{"formula": "SiH3F/HfSi(210) (Si termination, lattice parameters b < c < a)", "xc": "optB88-vdW//rev-vdW-DF2", "remark": "the same calculation in rev-vdW-DF2 missed its lab check", "adsorption energy (negative if bound) [eV]": -1.34, "formation energy (against HF(g), SiH4(g) and H2(g)) [eV]": -2.50}
{"formula": "atomic iodine adsorbed on ruthenium (0001) with CH2CHCHCH2 preadsorbed at 2.0 per nm²", "case": "A = 1.02 nm²", "xc": "rev-vdW-DF2", "remark": "this method missed its lab check on clean surfaces", "adsorption energy (negative if bound) [eV]": -3.68, "change in adsorption energy from the clean surface (positive if weaker) [eV]": 0.02}
{"formula": "SiMe3(NMe2) adsorbed on β-Si3N4(0001) with 6.0 Cl and 6.0 NH per nm²", "case": "0.67 intact molecules per nm²", "xc": "ωB97M-V//r²SCAN+rVV10", "remark": "not checked against measurements", "adsorption energy (negative if bound) [eV]": -0.47}
{"formula": "atomic Cl on the (110) facet of RuSi in the CsCl structure, Ru/Si-terminated, precovered with 13.4 O per square nanometre", "case": "A = 0.97 nm²", "xc": "RPBE//rev-vdW-DF2", "remark": "the same calculation in rev-vdW-DF2 missed its lab check on clean surfaces; the surface itself rearranges; the layer rearranges into a higher form than its reference, and a lower one may exist; an adsorbed state may be short-lived; the layer has a lower arrangement that the search missed; may include a further rebuilding of the surface", "adsorption energy (negative if bound) [eV]": -2.48, "change in adsorption energy from the clean surface (positive if weaker) [eV]": 0.04}
{"formula": "Si2Cl6 on hydroxyl-covered β-Ga2O3(010), terminal OH density 5.8 nm⁻², bridging OH density 5.8 nm⁻²", "case": "0.73 intact molecules per nm²", "xc": "HSE06-D3//r²SCAN+rVV10", "remark": "not checked against measurements; partly dissociated, with a bond stretched by over 18%; at best metastable, as a reacted form is lower in r2SCAN+rVV10; a bond of the surface opens", "adsorption energy (negative if bound) [eV]": -1.37}
{"formula": "CH3 on IrSi(011) (axes b < a < c), Si termination, precovered with 7.6 Si per nm²", "case": "A = 1.57 nm²", "xc": "rev-vdW-DF2", "remark": "this method missed its lab check on clean surfaces", "adsorption energy (negative if bound) [eV]": -2.77, "change in adsorption energy from the clean surface (positive if weaker) [eV]": -0.07}
{"formula": "NH2 on OCH3-functionalized α-cristobalite SiO2(101) (4.9 OCH3 per nm²)", "case": "0.61 intact molecules per nm²", "xc": "rev-vdW-DF2//r²SCAN+rVV10", "remark": "not checked against measurements; at best metastable, as a reacted form is lower in r2SCAN+rVV10", "adsorption energy (negative if bound) [eV]": -0.26}
{"formula": "BF3 adsorbed at the hydroxylated (111) facet of bixbyite-structured In2O3 bearing 3.4 bridging OH groups per nm²", "case": "0.56 intact molecules per nm²", "xc": "RPBE-D3//r²SCAN+rVV10", "remark": "not checked against measurements", "adsorption energy (negative if bound) [eV]": -1.47}
{"formula": "Al(N(CH3)2)3 adsorbed on Al-terminated θ-CuAl2(001) precovered with 2.2 Me-amd per nm²", "case": "1.83 nm² cell, Me-amd: N,N'-dimethylacetamidinate", "xc": "optB88-vdW//rev-vdW-DF2", "remark": "the same calculation in rev-vdW-DF2 missed its lab check on clean surfaces; the layer rearranges into a higher form than its reference, and a lower one may exist; the layer has a lower arrangement that the search missed", "adsorption energy (negative if bound) [eV]": -2.15, "change in adsorption energy from the clean surface (positive if weaker) [eV]": 0.65}
{"formula": "Pt(MeCp)Me3 adsorbed on fluorinated rutile TiO2(110), with 5.2 terminal F and 5.2 bridging F per nm²", "case": "0.87 intact molecules per nm²", "xc": "HSE06-D3//r²SCAN+rVV10", "remark": "not checked against measurements; its spin isn't that in which it was relaxed; the program warned about an electronic state; the gap nearly closes, so it's sensitive to the cell and method; depends on the slab's thickness; the surface is metastable, as it has a lower form", "adsorption energy (negative if bound) [eV]": -0.74}
{"formula": "atomic F on Si-terminated TaSi2(10-12) with 19.6 F per nm² preadsorbed", "case": "A = 1.53 nm²", "xc": "optB88-vdW//rev-vdW-DF2", "remark": "the same calculation in rev-vdW-DF2 missed its lab check on clean surfaces; the surface itself rearranges; the layer rearranges into a lower form than its reference; the layer has a lower arrangement that the search missed; may include a further rebuilding of the surface", "adsorption energy (negative if bound) [eV]": -5.27, "change in adsorption energy from the clean surface (positive if weaker) [eV]": -0.19}
{"formula": "Pt(MeCp)Me3 adsorbed on Ge(100)-(2×1), with one Cl on each dimer atom", "case": "0.78 intact molecules per nm²", "xc": "HSE06-D3//r²SCAN+rVV10", "remark": "not checked against measurements", "adsorption energy (negative if bound) [eV]": -0.55}